| formula | symmetry | case | method | remark | surface energy [J/m²] |
|---|---|---|---|---|---|
| Ta3Ru4Al | R-3m | (11-20) surface, 4.4 Å film | PBEsol | - | 2.45 |
| In3AsSSe2(100) | Pmn21, orthorhombic | 10.3 Å thick layer | r²SCAN | - | 0.43 |
| Cd2Zn3Se5 | R3m | (11-20) surface, 8.2 Å film | PBEsol | - | 0.33 |
| Al4PAs3(11-20) | P3m1, trigonal | 9.9 Å thick layer | r²SCAN | - | 0.80 |
| ScPd2Sn | P63/mmc | (10-10) surface, 11.6 Å film | PBEsol | - | 1.70 |
| Mg2K2Si2O7(10-10) | P-31m, trigonal | 13.2 Å thick layer | PBEsol | - | 0.76 |
| Ga4Rh5Mo(101) | P4/mmm, tetragonal | 11.3 Å thick layer | PBEsol | - | 2.32 |
| Ca5SrO6(010) | C2/m, monoclinic | 10.3 Å thick layer | HSE06 | - | 1.65 |
| MnZrGe2(101) | P4/nmm, tetragonal | 10.4 Å thick layer | HSE06 | doubtful: it includes the strain energy of another functional's geometry | 1.39 |
| hexagonal C40 TiSi2(0001) | - | 10.9 Å thick layer | HSE06 | doubtful: it includes the strain energy of another functional's geometry | 2.03 |
| Zn5NiSc6(010) | Cmmm, orthorhombic | 13.9 Å thick layer | PET-OMat-S (machine-learned potential) | - | 1.19 |
| NbAs2 | C2/m | (100) surface, 12.2 Å film | MACE-MPA-0 (machine-learned potential) | - | 1.41 |
| Ge6SiC | R3m | (11-20) surface, 5.7 Å film | PET-OMAD-S (machine-learned potential) | - | 0.75 |
| Cu2SiSe3 | Imm2 | (010) surface, 11.5 Å film | PET-MAD-S 1.6 (machine-learned potential) | - | 0.25 |
| Ni4LaCaGe2(11-20) | P-6m2, hexagonal | 10.2 Å thick layer | PBEsol | - | 1.46 |
| FeNbP(010) | Pnma, orthorhombic | 5.3 Å thick layer | LDA | doubtful: it includes the strain energy of another functional's geometry | 3.48 |